Simulation summary

Ag<sub>2</sub>Ga<sub>2</sub>GeO<sub>6</sub> (C2/m, monoclinic)
functional: MACE-MPA-0 (machine-learned potential)
elastic Debye temperature: 363.3 K

PtCuAl (P-3m1, trigonal)
functional: r2SCAN meta-GGA
lattice constant a: 4.253 Å
lattice constant c: 5.219 Å
density: 11.60 g/cm³
mean distance to the nearest neighbour: 2.547 Å
shortest distance between two atoms: 2.515 Å

FeAl<sub>5</sub> (I4/mcm, tetragonal), neutral vacant Al site (2-fold site), 24-site supercell
functional: WC
density of states within about 0.4 eV of the Fermi level: 0.616 states/eV per atom
spin polarisation near the Fermi level: -14.20 %
net spin moment of the cell: 1.956 μB
largest spin moment on one atom: 0.699 μB

Pd<sub>2</sub>Au<sub>4</sub>In<sub>3</sub>, (001) film, slab thickness of about 8 Å, indexed in the ordered cell, In atoms nearest the surface replaced with Ag
functional: WC
calculated band gap: 0.00 eV

In<sub>2</sub>PAs (P-6m2, hexagonal)
functional: PBEsol+D3(BJ)
density of states within about 0.2 eV of the Fermi level: 0.362 states/eV per atom
mean Fermi velocity: 7.320 10⁵ m/s

Cr3Si-type Ta<sub>3</sub>Pt
functional: MACE-MPA-0 (machine-learned potential)
formation energy: -0.45 eV per atom

La<sub>2</sub>RuCo<sub>3</sub> (P6<sub>3</sub>/mmc, hexagonal)
functional: HSE06 hybrid DFT
remark: doubtful: it includes the strain energy of another functional's geometry
formation energy: 0.37 eV per atom

TiPt<sub>3</sub>, (100) film, thickness ~8 Å, Ni replacing the outermost Pt atoms
functional: HSE06 hybrid DFT
calculated band gap: 0.00 eV

Sr3LaTaAl3O12 (Amm2), Sn substituting for Al (site 2 of 2), 1 in 6
functional: HSE06 hybrid DFT
density of states within about 0.4 eV of the Fermi level: 0.249 states/eV per atom

WPt3Ag2 (P4/mmm)
functional: DFT (PBEsol)
density of states within about 0.4 eV of the Fermi level: 0.609 states/eV per atom

La<sub>2</sub>Co<sub>5</sub>B<sub>4</sub> (Fmmm, orthorhombic), substitutional Fe impurity at the Co site (site 2 of 3), 1-in-15 replacement
functional: r2SCAN meta-GGA
density of states within about 0.4 eV of the Fermi level: 0.382 states/eV per atom

ScZr<sub>8</sub> (P6/mmm, hexagonal), (10-10) surface, 14.9 Å thin film
functional: HSE12
calculated band gap: 0.00 eV

ZrSHCl (R3m, rhombohedral), sheet, thickness 1 layer
functional: r2SCAN+D3(BJ)
remark: doubtful
ionization energy: 7.04 eV

Zr<sub>4</sub>CN<sub>3</sub> (P-3m1, trigonal), (11-20) surface, 4.8 Å thin film
functional: r2SCAN meta-GGA
surface energy: 2.72 J/m²

Mg5SSe4 (I-4)
functional: DFT (PBEsol)
elastic constant C33: 61.33 GPa
elastic constant C44: 23.35 GPa
highest zone-centre vibration of the computed cell: 322.4 cm⁻¹
Poisson's ratio (Hill average): 0.358
longitudinal speed of sound in a polycrystal: 4.801 km/s
transverse speed of sound in a polycrystal: 2.256 km/s

Co<sub>2</sub>NiGa<sub>3</sub> (P-3m1, trigonal)
functional: r2SCAN meta-GGA
density of states within about 0.4 eV of the Fermi level: 0.341 states/eV per atom
spin polarisation near the Fermi level: 13.00 %
largest spin moment on one atom: 1.123 μB

CaMg<sub>2</sub>Cu<sub>2</sub> (P-1, triclinic)
functional: BEEF-vdW
density of states within about 0.4 eV of the Fermi level: 0.481 states/eV per atom

NbW<sub>3</sub>S<sub>3</sub>Se<sub>5</sub> (Cm, monoclinic), neutral vacant Se site (site 5 of 5), 24-site supercell
functional: GFN1-xTB (tight binding)
density of states within about 0.4 eV of the Fermi level: 0.200 states/eV per atom

Ga<sub>3</sub>AlP<sub>3</sub>Sb (P3m1, trigonal), substitutional Ni impurity at the Al site (next to 3 P and 1 Sb), 1-in-6 replacement
functional: r2SCAN+rVV10
substitution energy: 1.61 eV

Ti<sub>2</sub>TaSn (P4/mmm, tetragonal), (110) surface, 9.6 Å thin film
functional: DFT (PBEsol)
surface energy: 1.81 J/m²

CaCu<sub>2</sub>O<sub>3</sub> (Pmmn, orthorhombic), substitutional Pd impurity at the Ca site, 1-in-8 replacement
functional: HSE03
remark: doubtful: the cells may differ in a second way, such as a distortion that only some of them made, so their differences needn't come from the stated change
density of states within about 0.4 eV of the Fermi level: 0.177 states/eV per atom

TiGeTe<sub>4</sub> (Cmc2<sub>1</sub>, orthorhombic)
functional: HSE06+D3(BJ)
calculated band gap: 0.73 eV

Mg<sub>5</sub>Zn<sub>3</sub>O<sub>8</sub> (I4/mmm, tetragonal), substitutional Cu impurity at the Mg site (site 2 of 2), 1-in-10 replacement
functional: HSE06 hybrid DFT
remark: doubtful
calculated widest gap near the Fermi level: 3.063 eV

AuGaTe<sub>3</sub> (P-1, triclinic), (110) surface, 13.3 Å thin film
functional: HSE06 hybrid DFT
remark: doubtful: it includes the strain energy of another functional's geometry
surface energy: 0.34 J/m²

Mo<sub>4</sub>Cr<sub>5</sub> (I4/mmm, tetragonal), (110) surface, 6.3 Å thin film
functional: r2SCAN meta-GGA
surface energy: 2.99 J/m²

BaMnS<sub>2</sub>O<sub>8</sub> (P321, trigonal), neutral vacant O site (4-fold site), 36-site supercell
functional: HSE06 hybrid DFT
calculated widest gap near the Fermi level: 5.529 eV
calculated gap between filled and empty levels: 5.529 eV
net spin moment of the cell: 15 μB
largest spin moment on one atom: 4.447 μB

SrAg2Te2 (P-3m1), neutral Ag vacancy, 45-atom cell, from the pure elements
functional: PET-MAD-S 1.6 (machine-learned potential)
formation energy: 0.17 eV

Co<sub>2</sub>Pd<sub>3</sub>Mn<sub>4</sub> (C2/m, monoclinic)
functional: DFT (PBEsol)
density of states within about 0.4 eV of the Fermi level: 1.224 states/eV per atom
spin polarisation near the Fermi level: 21.92 %
largest spin moment on one atom: 3.216 μB

HfVO4 (P2/c), neutral O vacancy (4-fold site), 24-atom cell
functional: SCAN0
remark: doubtful
calculated widest gap near the Fermi level: 1.833 eV

UCo2Si2 (Fmmm), neutral Co vacancy, 30-atom cell
functional: DFT (PBEsol)
mean outward shift of the defect site's first shell of neighbours: -0.278 Å
largest shift of a host atom: 0.284 Å

ThNAt (P4/nmm, tetragonal), sheet, thickness of 2 layers
functional: HSE06+D3(BJ)
electron effective mass: 0.46 electron masses

CaMgAu<sub>2</sub> (R-3m, rhombohedral), (11-20) surface, 4.7 Å thin film
functional: HSEsol
calculated band gap: 0.00 eV